Compound; Space group; System; Theory; Result
Fr2NiCl6(110); No. 225; 14.5 Å thick film; EV93; calculated band gap 0.89 eV
In2PAs; No. 31; -; PET-MAD-S 1.6 (machine-learned potential); formation energy -0.37 eV/atom